Calculated properties

Task: estimate the r²SCAN with a full core hole result for an O atom (neighbours Zn at 2.01 Å (which has 4 O), Zn at 2.09 Å (5 O), In at 2.16 Å (6 O), In at 2.30 Å (6 O)) in amorphous In-Ga-Zn-O (In:Ga:Zn = 2:1:3) (defect-free quenched configuration #1, spectral broadening 1 eV, measured ZnO peak used as the energy calibration standard) (remark: not checked against measurements; a learned potential made the glass).
Answer: O K-edge absorption cross section at the 1st of 2 peaks 1.44 Mb and σ_abs at O K-edge peak 2 of 2 0.73 Mb

Q: What does r²SCAN with half a core hole give for an O atom (neighbours Ga at 1.86 Å (which has 4 O), Ga at 1.89 Å (5 O), Zn at 2.04 Å (4 O)) in a-GaZnO (Ga:Zn = 5:1) (defect-free quenched configuration #2, spectral broadening 1 eV, measured ZnO peak used as the energy calibration standard) (remark: not checked against measurements; a learned potential made the glass)?
A: The O K-edge absorption cross section at the 1st of 3 peaks is 1.17 Mb, the σ_abs at O K-edge peak 2 of 3 is 1.10 Mb and the maximum cross-section of the 3rd of 3 peaks in the O K-edge absorption spectrum is 0.82 Mb.

Task: estimate the LAK with a full core hole on r²SCAN geometries result for an O atom (of a hydroxyl; neighbours Zn at 2.03 Å (which has 5 O), Zn at 2.20 Å (4 O), In at 2.28 Å (5 O); H at 0.968 Å; 0.97 Å from the defect) at interstitial H (charge +1; as a hydroxyl; nearest metals Zn at 2.5 Å, Zn at 2.6 Å, In at 2.8 Å, In at 2.8 Å and In at 3.2 Å) in amorphous In-Ga-Zn-O (In:Ga:Zn = 2:1:2) (1 eV smearing, energy calibration from the experimental ZnO peak position) (remark: not checked against measurements; a learned potential made the glass; includes a lasting rearrangement of the glass).
Answer: O K-edge absorption cross section at the 1st of 3 peaks 1.10 Mb, σ_abs at O K-edge peak 2 of 3 0.88 Mb and maximum cross-section of the 3rd of 3 peaks in the O K-edge absorption spectrum 0.41 Mb

Task: estimate the r²SCAN with a full core hole result for an O atom (neighbours Zn at 1.99 Å (which has 4 O), Zn at 2.08 Å (4 O), In at 2.10 Å (5 O), In at 2.19 Å (6 O)) in a-InGaZnO4 at a low density of 5.24 g/cm³ (defect-free quenched configuration #6, spectral broadening 1 eV, measured ZnO peak used as the energy calibration standard) (remark: not checked against measurements; a learned potential made the glass).
Answer: O K-edge absorption cross section at the 1st of 2 peaks 1.20 Mb and σ_abs at O K-edge peak 2 of 2 0.69 Mb

Q: What does LAK with a full core hole on r²SCAN geometries give for an O atom (neighbours Ga at 1.85 Å (which has 4 O), Ga at 1.96 Å (5 O), Zn at 2.03 Å (4 O)) in amorphous Ga-Zn oxide (Ga:Zn = 1:1) (defect-free, quenched sample 4, 1 eV broadening, energy scale calibrated to ZnO's measured peak) (remark: not checked against measurements; a learned potential made the glass)?
A: The O K-edge absorption cross section at the 1st of 2 peaks is 1.17 Mb and the σ_abs at O K-edge peak 2 of 2 is 0.32 Mb.

Task: estimate the r²SCAN with half a core hole result for an O atom (neighbours Zn at 1.90 Å (which has 4 O), Zn at 2.01 Å (4 O), Zn at 2.02 Å (4 O), In at 2.08 Å (5 O); 2.39 Å from the defect) at an O vacancy (charge +2; the missing O was bonded to 2 In and 2 Zn; nearest metals Zn at 2.1 Å, Zn at 2.5 Å, In at 2.5 Å, Zn at 2.9 Å and In at 2.9 Å) in amorphous In-Zn oxide (In:Zn = 1:3) (1 eV broadening, energy scale calibrated to ZnO's measured peak) (remark: not checked against measurements; a learned potential made the glass; includes a lasting rearrangement of the glass).
Answer: O K-edge absorption cross section at the 1st of 3 peaks 0.79 Mb, σ_abs at O K-edge peak 2 of 3 1.12 Mb and maximum cross-section of the 3rd of 3 peaks in the O K-edge absorption spectrum 0.62 Mb

Task: estimate the LAK with a full core hole on r²SCAN geometries result for an O atom (neighbours Ga at 1.84 Å (which has 4 O), Ga at 1.88 Å (3 O), Zn at 1.94 Å (4 O); 2.94 Å from the defect) at an O vacancy (charge 0; the missing O was bonded to 3 Ga; nearest metals Ga at 1.4 Å, Ga at 1.9 Å, Ga at 2.7 Å, Zn at 3.2 Å and Ga at 3.5 Å) in a-GaZnO (Ga:Zn = 2:1) (1 eV smearing, energy calibration from the experimental ZnO peak position) (remark: not checked against measurements; a learned potential made the glass).
Answer: O K-edge absorption cross section at the 1st of 2 peaks 1.09 Mb and σ_abs at O K-edge peak 2 of 2 0.38 Mb

Q: What does r²SCAN with a full core hole give for an O atom (neighbours Ga at 1.95 Å (which has 4 O), Zn at 1.95 Å (4 O), Zn at 1.96 Å (4 O), Zn at 2.02 Å (4 O)) in a-GaZnO (Ga:Zn = 1:5) (defect-free quenched configuration #3, spectral broadening 1 eV, measured ZnO peak used as the energy calibration standard) (remark: not checked against measurements; a learned potential made the glass)?
A: The O K-edge absorption cross section at the 1st of 3 peaks is 1.06 Mb, the σ_abs at O K-edge peak 2 of 3 is 1.06 Mb and the maximum cross-section of the 3rd of 3 peaks in the O K-edge absorption spectrum is 0.42 Mb.

Q: What does LAK with a full core hole on r²SCAN geometries give for an O atom (neighbours In at 2.14 Å (which has 6 O), In at 2.16 Å (6 O), In at 2.17 Å (5 O), In at 2.21 Å (5 O); 3.04 Å from the defect) at an O vacancy (charge 0; the missing O was bonded to 3 In; nearest metals In at 2.3 Å, In at 2.3 Å, In at 2.4 Å, In at 2.8 Å and In at 3.2 Å) in amorphous In-Zn oxide (In:Zn = 5:1) (1 eV broadening, energy scale calibrated to ZnO's measured peak) (remark: not checked against measurements; a learned potential made the glass)?
A: The O K-edge absorption cross section at the 1st of 3 peaks is 1.10 Mb, the σ_abs at O K-edge peak 2 of 3 is 0.64 Mb and the maximum cross-section of the 3rd of 3 peaks in the O K-edge absorption spectrum is 0.57 Mb.

Q: What does LAK with a full core hole on r²SCAN geometries give for an O atom (neighbours Zn at 1.97 Å (which has 4 O), Zn at 1.98 Å (4 O), Zn at 2.09 Å (4 O), In at 2.10 Å (6 O)) in amorphous In-Zn oxide (In:Zn = 1:5) (defect-free, quenched sample 6, 1 eV broadening, energy scale calibrated to ZnO's measured peak) (remark: not checked against measurements; a learned potential made the glass)?
A: The O K-edge absorption cross section at the 1st of 4 peaks is 0.86 Mb, the σ_abs at O K-edge peak 2 of 4 is 1.06 Mb, the maximum cross-section of the 3rd of 4 peaks in the O K-edge absorption spectrum is 0.34 Mb and the cross section at the 4th of 4 maxima in the O K-edge XANES is 0.45 Mb.

Task: estimate the LAK with a full core hole on r²SCAN geometries result for an O atom (of a hydroxyl; neighbours Zn at 1.96 Å (which has 4 O), Zn at 2.00 Å (5 O), In at 2.29 Å (6 O); H at 1.020 Å; 1.02 Å from the defect) at interstitial H (charge +1; as a hydroxyl; nearest metals Zn at 2.4 Å, Zn at 2.4 Å, Zn at 2.5 Å, In at 2.7 Å and Zn at 2.8 Å) in amorphous In-Ga-Zn oxide (In:Ga:Zn = 1:1:2) (1 eV broadening, energy scale calibrated to ZnO's measured peak) (remark: not checked against measurements; a learned potential made the glass; includes a lasting rearrangement of the glass).
Answer: O K-edge absorption cross section at the 1st of 2 peaks 0.66 Mb and σ_abs at O K-edge peak 2 of 2 1.46 Mb

Q: What does LAK with a full core hole on r²SCAN geometries give for an O atom (neighbours Ga at 1.84 Å (which has 4 O), Zn at 1.95 Å (4 O), Ga at 1.96 Å (5 O); 2.96 Å from the defect) at an O vacancy (charge 0; the missing O was bonded to 1 In, 1 Ga and 2 Zn; nearest metals In at 1.4 Å, Zn at 1.8 Å, Zn at 2.6 Å, Ga at 3.0 Å and Ga at 3.6 Å) in amorphous In-Ga-Zn-O (In:Ga:Zn = 3:1:2) (1 eV smearing, energy calibration from the experimental ZnO peak position) (remark: not checked against measurements; a learned potential made the glass)?
A: The O K-edge absorption cross section at the 1st of 2 peaks is 1.41 Mb and the σ_abs at O K-edge peak 2 of 2 is 0.81 Mb.

Q: What does r²SCAN with half a core hole give for an O atom (neighbours Ga at 1.93 Å (which has 4 O), In at 2.11 Å (5 O), In at 2.21 Å (6 O), In at 2.24 Å (6 O)) in amorphous In-Ga oxide (In:Ga = 3:1) (defect-free, quenched sample 5, 1 eV broadening, energy scale calibrated to ZnO's measured peak) (remark: not checked against measurements; a learned potential made the glass)?
A: The O K-edge absorption cross section at the 1st of 2 peaks is 1.15 Mb and the σ_abs at O K-edge peak 2 of 2 is 1.13 Mb.

Task: estimate the r²SCAN with a full core hole result for an O atom (neighbours Ga at 1.82 Å (which has 4 O), Ga at 1.87 Å (4 O), In at 2.15 Å (5 O)) in amorphous In-Ga-Zn-O (In:Ga:Zn = 1:3:2) (defect-free quenched configuration #7, spectral broadening 1 eV, measured ZnO peak used as the energy calibration standard) (remark: not checked against measurements; a learned potential made the glass).
Answer: O K-edge absorption cross section at the 1st of 3 peaks 1.13 Mb, σ_abs at O K-edge peak 2 of 3 0.85 Mb and maximum cross-section of the 3rd of 3 peaks in the O K-edge absorption spectrum 0.43 Mb

Task: estimate the r²SCAN with a full core hole result for an O atom (of a hydroxyl; neighbours Ga at 2.00 Å (which has 5 O), In at 2.23 Å (6 O), Ga at 2.26 Å (6 O); H at 0.981 Å; 0.98 Å from the defect) at interstitial H (charge +1; as a hydroxyl; nearest metals Ga at 2.4 Å, Ga at 2.6 Å, Ga at 2.7 Å, In at 2.8 Å and In at 2.9 Å) in a-InGaO (In:Ga = 1:5) (1 eV smearing, energy calibration from the experimental ZnO peak position) (remark: not checked against measurements; a learned potential made the glass).
Answer: O K-edge absorption cross section at the 1st of 2 peaks 1.14 Mb and σ_abs at O K-edge peak 2 of 2 1.36 Mb

Q: What does r²SCAN with half a core hole give for an O atom (neighbours Ga at 1.87 Å (which has 4 O), Zn at 2.08 Å (4 O), In at 2.18 Å (6 O), In at 2.40 Å (6 O); 2.6 Å from the defect) at an O vacancy (charge +2; the missing O was bonded to 1 In and 2 Ga; nearest metals In at 2.4 Å, Ga at 2.4 Å, Zn at 2.7 Å, Zn at 2.8 Å and Zn at 3.0 Å) in amorphous In-Ga-Zn-O (In:Ga:Zn = 1:2:1) (1 eV smearing, energy calibration from the experimental ZnO peak position) (remark: not checked against measurements; a learned potential made the glass)?
A: The O K-edge absorption cross section at the 1st of 3 peaks is 1.25 Mb, the σ_abs at O K-edge peak 2 of 3 is 1.06 Mb and the maximum cross-section of the 3rd of 3 peaks in the O K-edge absorption spectrum is 0.94 Mb.